Computed values

We ran r²SCAN+rVV10 on one NH3 molecule in hydrogenated amorphous silicon carbon nitride (SiCN:H) with 39 at.% H (model composition Si36N22C28H54) (at one cell's lowest site, centred 2.51 Å from the nearest atom of the undisturbed glass, closest contact H to H 2.26 Å, at rest) (remark: the glass is a bond-switching model) and found that its guest harm. vib. freq. (7th highest, glass fixed) is 340 cm-1, its guest harm. vib. freq. (8th highest, glass fixed) is 230 cm-1, its guest harm. vib. freq. (9th highest, glass fixed) is 180 cm-1, its guest harm. vib. freq. (10th highest, glass fixed) is 140 cm-1, its guest harm. vib. freq. (11th highest, glass fixed) is 110 cm-1 and its guest harm. vib. freq. (12th highest, glass fixed) is 100 cm-1.

When a B1-SrO/B1-BaO (110) superlattice (1 and 1 cation planes in turn, stress-free, space group P4mm, pseudocubic axes a ≤ b) is calculated with DFT-LDA (remark: the same calculation in PBEsol on the r2SCAN+rVV10 structure missed its lab check), the optical dielectric constant ε_opt (E ∥ a) is 4.17, the ε^∞_bb is 4.17 and the ε∞ (E ∥ c) is 4.12.

We ran ωB97M(2)//PBE0-D3(BJ) on the gas-phase reaction SiH3OCH(CH3)2 → SiHOCH(CH3)2 + H2 (remark: not checked against measurements) and found that its ΔH_298K of reaction is 176.0 kJ/mol.

When the transition state of the gas-phase ligand exchange MoOF4 + SiH3N(CH3)2 → MoO(N(CH3)2)F3 + SiH3F (singlet path) is calculated with ωB97X-V, the magnitude of ν_imag is 221 cm-1 and the Σq_Hirshfeld (atoms of reactant 1) is -0.02 e.